Computed values

Q: What does r²SCAN+rVV10 give for the (110) surface of chalcopyrite ZnGeSb2 (ZnGeSb2-terminated, with ZnGeSb2 beneath)?
A: The Δz of surface Zn (positive away from the slab center) is -0.49 Å and the Δz of surface Ge (positive away from the slab center) is -0.51 Å.

Task: estimate the r²SCAN result for the (0001) surface of hexagonal NbInS2 (space group #187) (terminated by a half layer of In, with S beneath).
Answer: Δz of surface In (positive away from the slab center) -0.75 Å